crystal	space group	case	theory	result
Lu2BiSbO6	R3	-	DFT-PBEsol	a-axis lattice constant 5.964 Å; unit-cell parameter c 14.93 Å; ρ 8.412 g/cm3; average nearest-neighbor distance ⟨dNN⟩ 2.113 Å; distance from antimony to the closest atom in its first coordination shell 2.064 Å; maximum first-shell bond length around antimony 2.064 Å
Al3ScN4	Amm2	at a pressure of 8 GPa	DFT-r2SCAN	a-axis lattice constant 3.131 Å; length of lattice vector b 6.309 Å; unit-cell parameter c 8.895 Å; ρ 3.439 g/cm3; average nearest-neighbor distance ⟨dNN⟩ 1.892 Å; distance from nitrogen to the closest atom in its first coordination shell 1.848 Å